When triclinic Hf₄Mn₂Fe₃Co₃ (P1̄) is calculated with HISS (remark: doubtful: it includes the strain energy of another functional's geometry), the formation energy referenced to the R3̄m phases of Hf₂MnCo₃ and Hf₂MnFe₃ is -22.07 meV atom⁻¹.